Simulation summary

Compound; Case; Method; Remark; Oxygen-17 quadrupolar coupling C_Q [MHz]
amorphous InGaZnO4 (cooled at 270 K/ps); "O atom (bonded to 1 In, 2 Ga and 1 Zn; 3.56 Å from the defect) at interstitial H (charge +1; as a hydroxyl; nearest metals Ga at 2.6 Å, Zn at 2.7 Å, In at 2.7 Å, In at 3.0 Å and In at 3.0 Å)"; LAK on r2SCAN geometries; "such values missed their lab check; a learned potential made the glass; includes a lasting rearrangement of the glass; the sign means little, as η is near 1"; 1.91